1. the reaction Ru(acac)2(CO)2* → Ru(CH3C(O)CC(CH3)O)(acac)(CO)2* + H* on Al-terminated RuAl(100) precovered with 1.9 CH3CH(CH2)CH3 per nm², 1.61 nm² cell, acac: acetylacetonate: harmonic transition-state theory on r²SCAN+rVV10//rev-vdW-DF2 (remark: the same calculation in rev-vdW-DF2 missed its lab check on clean surfaces' barriers; may be too fast, as any rise to the separated fragments isn't counted) log10 of the forward rate constant in s⁻¹ (200 °C) 1.2, log10 of the forward rate constant in s⁻¹ (300 °C) 3.2, log10 of the forward rate constant in s⁻¹ (400 °C) 4.6
2. Si in Fd-3m, Ge_i at the 90° Shockley partial, Burgers vector 1/6⟨112⟩, line along ⟨110⟩, glide plane (111), core structure: glide set, with the double-period reconstruction, one defect per 15.4 Å of line: HSE06 on r²SCAN geometries (remark: the same calculation in r2SCAN missed its lab check; the core shifts or is rebuilt, so it depends on the defects' spacing) binding energy to the dislocation (positive if they attract, Fermi level 0.09 eV above the valence band) 1.50 eV, binding energy to the dislocation (positive if they attract, Fermi level 0.97 eV above the valence band) 2.31 eV
3. GaAs, Cd_Ga, charge -1, atom: As with 3 Ga at 2.41 Å and 1 Cd at 2.58 Å, 2.6 Å from the defect: PBEsol ΔSCF on r²SCAN geometries (remark: such values missed their lab check; one k-point can split like atoms by about 0.3 eV) core-level As 3d binding-energy shift (relative to the perfect crystal) -0.54 eV
4. InAl3As4 in P-43m, interstitial Zn, an ordered alloy: r²SCAN with HSE06 band edges (remark: a lower state may be missing; such peaks were too low in GaN) emission peak if radiative (hole capture at charge 0) 0.99 eV
5. gas-phase ion-pair formation e⁻ + MnCp(CO)(PF3) → Mn(CO)(PF3)⁺ + Cp⁻ + e⁻: r²SCAN-D4//ωB97X-D3(BJ) (remark: not checked against measurements; a ground state's spin is unsure) thermochemical threshold energy at 0 K 9.00 eV
6. the reaction Ni(CH3CH(CH3)NC(CH3)NC(CH3)CH3)(iPr-amd)* → Ni(iPr-amd)* + CH3CH(CH3)NC(CH3)NC(CH3)CH3* on Al-terminated NiAl(100), iPr-amd: N,N'-diisopropylacetamidinate: harmonic transition-state theory on optB88-vdW//rev-vdW-DF2 (remark: the same calculation in rev-vdW-DF2 missed its lab check on barriers; only an estimate, as no saddle converged) log10 of the forward rate constant in s⁻¹ (200 °C) 6.0, log10 of the forward rate constant in s⁻¹ (300 °C) 7.2, log10 of the forward rate constant in s⁻¹ (400 °C) 8.1, log10 of the backward rate constant in s⁻¹ (300 °C, per site at unit coverages) -4.7
7. reaction Al(Me-amd)(C2H5)* → Al(C2H5)* + Me-amd* on Al/Cu-terminated θ-CuAl2(101), Me-amd: N,N'-dimethylacetamidinate: rev-vdW-DF2 (remark: this method puts whole depositions too far uphill) reaction energy (each species adsorbed separately) 0.26 eV
8. Zn at the Σ5 (001) twist grain boundary in bcc Mo, substituting for Mo, 2.01 solute atoms per nm²: r²SCAN shortest Zn-Mo distance 2.56 Å, Bader charge of the Zn solute -0.34 e, expansion normal to the boundary, relative to the clean one -0.03 Å
9. interstitial O at the Σ5 (310)[001] symmetric tilt grain boundary in rock-salt TiN, one solute atom per 0.57 nm²: GGA-PBEsol (remark: not checked against measurements) Rice-Wang change in the work of separation per solute atom (negative if embrittling) (solute at its most stable site on either fracture surface) -1.64 eV
10. AlN, Ti_Al–Hf_Al center, charge 0, spin 1, about C1 symmetry, nucleus: Ti with 4 N at 1.99 to 2.11 Å, part of the defect and with the most spin: PBEsol on HSE06 geometries (remark: transition-metal guests' couplings missed their lab check; the orbital term is left out, and may be large) axial ⁴⁷Ti hyperfine coupling b (A∥ = a + 2b) -6.45 MHz
11. bixbyite In2O3, Ru_In, charge +1, spin 1, on the In site with 6 O at a mean 2.18 Å, about Ci symmetry, nucleus: In with 6 O at 2.12 to 2.30 Å, 3.34 Å from the atom with the most spin, mean of 2 alike: r²SCAN on HSE06 geometries quadrupole coupling eQVzz/h of ¹¹⁵In 162 MHz, net spin on the atom (in its Voronoi cell) 0.010 electrons
12. amorphous Ga2O3, Ga atom (bonded to 5 O; 3.87 Å from the defect) at an O vacancy (charge +2; the missing O was bonded to 3 Ga; nearest metals Ga at 2.4 Å, Ga at 2.7 Å, Ga at 2.8 Å, Ga at 3.0 Å and Ga at 3.0 Å): r²SCAN (remark: such values missed their lab check; a learned potential made the glass; the sign means little, as η is near 1) quadrupole coupling C_Q of ⁷¹Ga -19.8 MHz, field-gradient asymmetry η 0.94